| formula | symmetry | case | method | remark | result | observed |
|---|---|---|---|---|---|---|
| Ta4CN3 | No. 164 | - | DFT (PBEsol) | - | B0 353 GPa | - |
| Cs7Cu7O12(O2)2 | No. 63 | - | r2SCAN+U | - | volume 24 Å^3/atom | - |
| NiCuAl2 | No. 225 | - | r2SCAN+rVV10 | - | modulus of rigidity (G) 75 GPa; Young's modulus 194 GPa | - |
| Ti2Mo2N3 | No. 139 | spin-orbit: if heavy | r2SCAN with the coupling to phonons | - | linear specific heat coefficient γel (r2SCAN, incl. any SOC correction) 9.88 mJ/(mol K²) | - |
| La2Be2TiO7 | No. 113 | temperature: 300 | DFT (r2SCAN) | - | κL along c at 300 K (r2SCAN-BTE) 4.90 W m⁻¹ K⁻¹ | - |
| PaTa2B3O12 | No. 2 | - | hybrid DFT (HSE06) | - | calculated energy gap 4.8 eV | - |
| Zn2SnAs2I2 | No. 115 | temperature: 600, bands: hse06, carriers: electrons, doping: 19 | perturbation theory (r2SCAN) | - | clamped-ion permittivity ε∞ used for AMSET transport calculations 7.2 | - |
| LiBO2 | No. 167 | - | HSE06, on the structure from r2SCAN, of the electrons alone, at long wavelengths | - | HSE06 birefringence 0.116; index of refraction calculated with HSE06 1.598 | - |
| YB6(211) slab | No. 221 | - | DFT (r2SCAN) | - | work function Φ 4.4 eV | YB6 (Pm-3m): work function = 2.2 eV |
| Ca2Hg11Pb5 | No. 156 | - | DFT (r2SCAN) | - | B0 41 GPa | - |
| NaAgSb2 | No. 33 | - | hybrid DFT (HSE06) | - | volume 28 Å^3/atom | - |
| Ga7AsN8 | No. 36 | carriers: electrons | HSE06 with spin-orbit coupling where it matters, over all directions | - | electron effective mass m* 0.66 m0 | - |
| ZnCo2Te4 | Fd-3m | - | DFT (r2SCAN) | - | magnetic moment per atom 0.0 μ_B/atom | - |
| TlP(001) slab | No. 19 | - | DFT (r2SCAN) | - | E_surf 0.1 J/m² | - |
| Zn2GeSiN4 | No. 4 | temperature: 300, grain: 20, mass of: Si, mass: 72.6 | Boltzmann equation in r2SCAN, with Si's mass set to 72.6 | - | coherence fraction κC/(κP + κC) at 300 K from r2SCAN BTE calculations with one element's mass modified 0.36 %; Γ_4ph/Γ_total of heat-carrying phonons at 300 K (r2SCAN, BTE, mass of one element changed) 3.3 %; mean free path Λ50 at which the normalized cumulative κ_lat reaches 0.5 (r²SCAN BTE, one element's mass modified, T = 300 K) 442.6 nm; a-axis lattice thermal conductivity κ_lat at 300 K with mass substitution on one element (r2SCAN, phonon BTE) 53.92 W m⁻¹ K⁻¹; r2SCAN lattice thermal conductivity κ_lat in the b direction at 300 K from the Boltzmann transport equation with one element's mass altered 61.66 W m⁻¹ K⁻¹; κL along c at 300 K (r2SCAN BTE, mass of one atomic species changed) 54.24 W m⁻¹ K⁻¹ | - |
| In5Ge5Si5AsP4 | No. 31 | - | r2SCAN+rVV10 | - | B0 74 GPa | - |
| Ba4ZrBi4 | No. 14 | temperature: 300 | Boltzmann equation in PET-MAD, on a structure that the potential relaxed and DFT didn't | - | proportion of lattice thermal conductivity due to interband phonon tunnelling at 300 K (Boltzmann transport, machine-learned interatomic potential) 34.49 %; relative contribution of four-phonon processes to the scattering of heat-carrying modes at 300 K, from the Boltzmann transport equation with a machine-learned potential 11.6 %; phonon mean-free-path at a normalised accumulated thermal conductivity of 0.5 at 300 K (Peierls–Boltzmann equation, ML interatomic potential) 10.6 nm; lattice contribution to the a-axis thermal conductivity at 300 K (MLFF + BTE) 0.35 W m⁻¹ K⁻¹; MLIP-based phonon thermal conductivity in the b direction at 300 K from Boltzmann transport theory 0.32 W m⁻¹ K⁻¹; κph ∥ c (300 K, BTE, ML potential) 0.28 W m⁻¹ K⁻¹ | - |
| γ′-TiNi3(111) slab | - | spin-paired calculation | DFT (r2SCAN) | - | work function Φ 5.0 eV | - |
| La3Co8 | No. 229 | - | a learned potential, quasi-harmonic to first order, on a structure that the potential relaxed and DFT didn't | - | MLIP-predicted c-axis CTE at 300 K 13.7 ppm/K | - |
| ScAl3N4 | No. 31 | - | DFT (r2SCAN) | - | hydrostatic piezoelectric coefficient dh 2.5 pC/N; algebraically smallest principal piezoelectric strain constant under a polar-axis field -4.8 pC/N; largest shear component of the piezoelectric tensor dij 13.5 pC/N; max. thickness-shear k² 13.8 % | - |
| PbSn2Te3 | Cmc21 | - | r2SCAN+rVV10 | - | formation energy per atom -0.3 eV per atom | - |
| Zr4AsP3 | P-6m2 | spin-orbit: if heavy | DFT (r2SCAN) | - | r2SCAN resistivity of a square wire of width 8 nm at 300 K, including any spin-orbit correction 46.5 μΩ-cm | - |
| ZrN | No. 166 | - | r2SCAN+rVV10, for the best-conducting or the mean polarisation | above a zero of ε1 at 2.47 eV that is too damped to count | lowest plasmon energy for the most conductive or the average polarisation 14.54 eV | - |
| Cs3RbHf2O6 | No. 40 | temperature: 300 | Boltzmann equation in the hybrid HSE06 | - | Tr(κph)/3 at 300 K at the HSE06 level 0.88 W m⁻¹ K⁻¹; phonon thermal conductivity κph in the direction where it is lowest, from the Boltzmann equation with HSE06 at 300 K 0.50 W m⁻¹ K⁻¹; max/min LTC anisotropy at 300 K (DFT-HSE06 + BTE) 3.03; average phonon linewidth-to-frequency ratio at 300 K from the Boltzmann transport equation with HSE06 5.80 %; wave-like tunneling fraction of κL at 300 K from the Boltzmann transport equation with HSE06 37.00 % | - |